rutile TiO2 supercell (8 formula units) with 1 Zn and 2 Ta substituting for Ti atoms, lowest-energy configuration found, zero stress, space group Imm2, ideal rutile axes a ≤ b | PBEsol on r2SCAN+rVV10 geometries (remark: not checked against measurements) | mean Z*aa(Zn): 2.57 e | average Zn Born charge Z* parallel to b: 2.57 e | mean Born effective charge Z*cc of Zn: 2.88 e | mean Z*aa(O): -3.00 e | average O Born charge Z* parallel to b: -3.00 e | mean Born effective charge Z*cc of O: -3.40 e
rock-salt phase of ZnO, stress-free, space group Fm-3m, pseudocubic axes a ≤ b ≤ c | PBEsol on r2SCAN+rVV10 geometries (remark: not checked against measurements) | mean Z*aa(Zn): 2.39 e | average Zn Born charge Z* parallel to b: 2.39 e | mean Born effective charge Z*cc of Zn: 2.39 e | mean Z*aa(O): -2.39 e | average O Born charge Z* parallel to b: -2.39 e | mean Born effective charge Z*cc of O: -2.39 e